| Compound | Space group | Method | DOS within ~0.4 eV of EF [states/eV per atom] | Maximum phonon frequency at Γ (simulation cell) [1/cm] |
|---|---|---|---|---|
| Ga4AlBN4BiSb | Cm | PBEsol | 0.229 | 911.1 |